{"compound": "cubic Mn5Ni8Sn3", "space_group": "#221", "method": "r²SCAN", "largest atomic magnetic moment [μB]": 3.96, "net magnetization [T]": 1.26, "Fermi-level spin polarization magnitude [%]": 43, "energetic preference for ferromagnetism over the lowest-lying alternative ordering [meV per magnetic atom]": 40}